Calculated properties

[HSE06 on r²SCAN geometries] low-density amorphous InGaZnO4 (4.75 g/cm³), O atom (bonded to 1 In, 1 Ga and 2 Zn at 1.93 to 2.15 Å), quenched, defect-free, sample ID 4 (remark: such values missed their lab check; a learned potential made the glass): ¹⁷O NMR quadrupolar coupling parameter C_Q = 2.06 MHz